Crystal & Symmetry & System & Theory & Remark & Result \\
\hline
Ga$_{2}$SiO$_{5}$ & Pnma, no. 62 & - & DFT-PBE & - & theoretical minimum direct energy gap 3.259 eV \\
HfSiC$_{2}$ & P3m1, no. 156 & (11$\bar{2}$0) in-plane biaxial strain of -1.5%, no out-of-plane cell relaxation & DFT-PBE & - & effective mass of electrons 0.54 m_e \\
W$_{3}$O$_{8}$ & Cmmm, no. 65 & -1.5% (001) biaxial strain & AM05 & - & V/N 11.1 A^3/atom \\
K$_{2}$NiP$_{2}$O$_{7}$ & P2$_{1}$2$_{1}$2, no. 18 & - & PBE+U & - & V/N 15.3 A^3/atom \\
ordered Cd$_{0.5}$Hg$_{0.5}$InAlO$_{4}$ & Pm, no. 6 & -0.8% (001) biaxial strain & DFT-PBE & - & a-axis lattice constant 5.758 angstrom; b lattice parameter 3.325 angstrom; unit cell dimension c 9.463 angstrom; density 6.782 g/cm³; mean nearest-neighbour (NN) spacing 2.018 angstrom; shortest In–neighbor distance in the first coordination shell 2.174 angstrom \\
Ta$_{2}$NbC$_{3}$ & P$\bar{6}$2m, no. 189 & at a pressure of 4 GPa & AM05 & - & DOS(E$_{F}$) 0.658 states/eV per atom \\
ordered Ge$_{0.4}$Si$_{0.6}$ & R$\bar{3}$m, no. 166 & +3% (11$\bar{2}$0) biaxial strain & Tersoff (force field) & - & V/N 21.9 A^3/atom \\
Co$_{2}$CuAl & P$\bar{6}$m2, no. 187 & - & EAM (force field) & - & elastic tensor component C$_{44}$ 34.17 GPa; ν$_{VRH}$ 0.327; polycrystalline longitudinal sound velocity 4.653 km/s; polycrystalline transverse sound velocity 2.360 km/s; Debye temperature from elastic constants 340.0 K \\
SnSi$_{5}$Ge$_{6}$ & Cm, no. 8 & uniaxial [010] strain of -0.5% & rev-vdW-DF2 & doubtful & effective mass of electrons 0.27 m_e \\
ordered Sn$_{0.25}$Si$_{0.75}$O$_{2}$ & C2, no. 5 & - & DFT-r2SCAN & - & effective mass of electrons 0.74 m_e \\
ordered Ge$_{2.5}$Si$_{0.5}$N$_{4}$ & F$\bar{4}$3m, no. 216 & uniaxial [111] strain of +3% & HSE06@PBE & - & theoretical band gap 2.92 eV \\
LaScNb$_{2}$O$_{8}$ & C2, no. 5 & using the LaYNb$_{2}$O$_{8}$ cell parameters & DFT-r2SCAN & - & theoretical minimum direct energy gap 3.872 eV \\
TiPtTe$_{4}$ & P2/m, no. 10 & at a pressure of 6 GPa & PBE+D3(BJ) & - & V/N 23.2 A^3/atom \\
La$_{2}$Ag$_{4}$MgIn & P4/mmm, no. 123 & - & DFT-r2SCAN & - & electronic density of states near the Fermi level (within about 0.2 eV) 0.683 states/eV per atom \\
ordered Mg$_{0.5}$Zn$_{0.5}$O & P4/mmm, no. 123 & - & DFT-PBEsol & - & ⟨ε$_{∞}$⟩ 4.223 \\
AgMnO2 & Cmcm & +2% biaxial strain in the (001) plane & MACE-MPA-0 (machine-learned potential) & - & ΔE vs. the undeformed cell 6.103 meV atom⁻¹; average of the two in-plane principal stresses (tension taken as positive) 3.510 GPa \\